DFT-PBEsol predicts that Si lattice sites left vacant at random in PtSi [Pnma] (concentration 24% on the silicon sublattice, 12.0 per 100 sites overall) (remark: the perfect host distorts too; a cell changed shape, which a film might not allow) has a typical distance from Si to the nearest Si of 2.79 Å, a typical distance from Si to the nearest Pt of 2.37 Å and a typical distance from Pt to the nearest Pt of 2.76 Å.
DFT-PBEsol predicts that tantalum atoms randomly occupying silicon lattice sites in Ta₂Si [I4/mcm] (concentration 19% on the silicon sublattice, 6.2 per 100 sites overall) (remark: many defects may have changed form on relaxing) has a typical distance from Si to the nearest Si of 2.52 Å, a typical distance from Si to the nearest Ta of 2.60 Å and a typical distance from Ta to the nearest Ta of 2.75 Å.
DFT-PBEsol predicts that Si lattice sites left vacant at random in TiSi [Pnma] (concentration 24% on the silicon sublattice, 12.0 per 100 sites overall) (remark: the lattice partly rebuilt itself on relaxing; a cell changed shape, which a film might not allow; not fully relaxed) has a typical distance from Si to the nearest Si of 2.36 Å, a typical distance from Si to the nearest Ti of 2.50 Å and a typical distance from Ti to the nearest Ti of 2.99 Å.
DFT-PBEsol predicts that antisite mixing between the sublattices of Mo₃Si [Pm3̄n] (S_LRO = 0.50, versus 1 for the ordered crystal and 0 for random site occupancy) has a typical distance from Si to the nearest Si of 2.70 Å, a typical distance from Si to the nearest Mo of 2.64 Å and a typical distance from Mo to the nearest Mo of 2.45 Å.
DFT-PBEsol gives Si lattice sites left vacant at random in NiSi [Pnma] (concentration 6% on the silicon sublattice, 3.1 per 100 sites overall) (remark: a cell changed shape, which a film might not allow) a typical distance from Si to the nearest Si of 2.59 Å, a typical distance from Si to the nearest Ni of 2.26 Å and a typical distance from Ni to the nearest Ni of 2.64 Å.
DFT-PBEsol gives amorphous Ta60Si15N25 (melt-quenched) (remark: a learned potential made the glass) a typical distance from Si to the nearest Si of 2.89 Å, a typical distance from Si to the nearest N of 3.14 Å, a typical distance from Si to the nearest Ta of 2.56 Å, a typical distance from N to the nearest N of 2.79 Å, a typical distance from N to the nearest Ta of 2.06 Å and a typical distance from Ta to the nearest Ta of 2.81 Å.